DFT results

rev-vdW-DF2 predicts that atomic N on the stepped Rh(211) surface (the most weakly bound atom of an adsorbed layer of 9.9 N atoms/nm² (7 per cell), with the others left on the surface, most stable site) (remark: metastable, as a structure with two adatoms bonded lies lower) has a vibrational frequency of N in the fixed host (lowest of three modes) of 458 cm⁻¹, a vibrational frequency of N in the fixed host (middle of three modes) of 522 cm⁻¹ and a vibrational frequency of N in the fixed host (highest of three modes) of 654 cm⁻¹.
rev-vdW-DF2 gives the transition state for N diffusion into Mo(111) (the most weakly bound atom of an adsorbed layer of 5.8 N atoms/nm² (3 per cell), with the others left on the surface, between its most stable site up to 2.15 Å deep and that 2.15 to 4.3 Å deep) a vibrational frequency of N in the fixed host (lower of two modes across the path) of 544 cm⁻¹ and a vibrational frequency of N in the fixed host (higher of two modes across the path) of 658 cm⁻¹.
r2SCAN gives an extra N atom in amorphous Ru72B28 (in one cell, at the highest saddle of the easiest endless path, with nearby atoms Ru 1.88, Ru 1.90, Ru 1.93, Ru 1.97, Ru 2.32 Å away) (remark: a learned potential made the glass; no mode is imaginary here, as the unstable one also moves the host) a vibrational frequency of N in the fixed host (lowest of three modes) of 348 cm⁻¹, a vibrational frequency of N in the fixed host (middle of three modes) of 577 cm⁻¹ and a vibrational frequency of N in the fixed host (highest of three modes) of 769 cm⁻¹.
rev-vdW-DF2 predicts that the transition state for N diffusion into Ru(10-10) (the most weakly bound atom of an adsorbed layer of 4.3 N atoms/nm² (3 per cell), with the others left on the surface, between its most stable site up to 2.15 Å deep and that 2.15 to 4.3 Å deep) has a vibrational frequency of N in the fixed host (lower of two modes across the path) of 719 cm⁻¹ and a vibrational frequency of N in the fixed host (higher of two modes across the path) of 807 cm⁻¹.